r2SCAN on HSE06 geometries run on wurtzite GaN, Fe_{Ga} defect, charge 0, spin 5/2, about C3v symmetry, nucleus: Ga with 4 N at 1.94 to 1.95 Å, 3.18 Å from the atom with the most spin, mean of 3 alike (remark: the isotropic part lacks core polarization; in a test radical the isotropic part was over 25% off the all-electron value) finished: isotropic ⁶⁹Ga hyperfine coupling a = 7.35 MHz, axial ⁶⁹Ga hyperfine coupling b (A∥ = a + 2b) = 1.03 MHz
HSE06 hybrid DFT run on monoclinic Ga2O3, N_{i} defect, charge 0, spin 1/2, about C1 symmetry, nucleus: Ga with 6 O at 1.90 to 2.07 Å, 2.72 Å from the atom with the most spin (remark: the isotropic part lacks core polarization) finished: isotropic ⁶⁹Ga hyperfine coupling a = 124 MHz, axial ⁶⁹Ga hyperfine coupling b (A∥ = a + 2b) = 7.27 MHz
r2SCAN on HSE06 geometries run on ZnGaInO4 [P2/m, #10], (O_{i}–Mg_{Zn}) defect complex, Ga and Zn ordered in rows, charge +1, spin 1/2, about Cs symmetry, nucleus: Ga with 5 O at 1.86 to 2.21 Å, 3.57 Å from the atom with the most spin, mean of 2 alike (remark: the isotropic part lacks core polarization; in a test radical the isotropic part was over 25% off the all-electron value) finished: isotropic ⁶⁹Ga hyperfine coupling a = -7.73 MHz, axial ⁶⁹Ga hyperfine coupling b (A∥ = a + 2b) = 0.32 MHz